crystal & symmetry & system & method & largest principal self-force constant with all other atoms frozen [eV/Å²] & second-largest eigenvalue of the single-atom Hessian (all other atoms frozen) [eV/Å²] & minimum principal value of the onsite force-constant tensor Φii (all other atoms clamped) [eV/Å²] \\
\hline
wurtzite gallium(III) nitride & P6_3mc & B_{Ga}-Be_{Ga}, charge 0, Cs symmetry, atom: the defect's B, with 4 N as neighbours & DFT (r2SCAN) & 19.1 & 16.2 & 13.2 \\
4H-silicon carbide & P6_3mc & F_{C}-Si_{C}, 4H polytype, charge 0, C1 symmetry, atom: the defect's F, with 1 Si as neighbours & DFT (r2SCAN) & 25.6 & 4.78 & 2.94 \\